Computed values

ZnCd3Hg2O6 (Cm) | HSE | V/N: 14 Å³ per atom
HgZn7SeTe7 (Pm), point defect Se(Te)⁰ (site 7 of 7), 32-atom cell, from the pure elements | r2SCAN+SOC (remark: doubtful: it includes the strain energy of another functional's geometry) | formation enthalpy: -0.3 eV